Simulation summary

TM run on BaIrGeO6 (P312) finished: average volume per atom = 14.7 Å3/atom
DD-RSH-CAM run on LuAgO2 (P63/mmc) finished: theoretical minimum direct band gap = 4.957 eV
HSE06 hybrid DFT run on Ga6NP5 (P3m1) (remark: doubtful: it includes the strain energy of another functional's geometry) finished: formation energy = -0.38 eV per atom
r2SCAN meta-GGA run on Cs2LiSbCl6 (Fm-3m) finished: bulk modulus = 24 GPa